Calculated properties

Cd₄S₂SeTe [P3m1, No. 156], under +3.6% shear between [0001] and [11̄00]
functional: PBEsol
mean distance to the closest neighbouring atom: 2.576 angstrom
minimum first-shell distance around Se: 2.627 angstrom
first-shell Se bond distance (max.): 2.646 angstrom

ScGa₃ intermetallic [Pm3̄m, No. 221], with the lattice vectors of LuGa₃
functional: PBE
mean distance to the closest neighbouring atom: 2.983 angstrom
mean Sc-site bond distance (CN = 12): 2.983 angstrom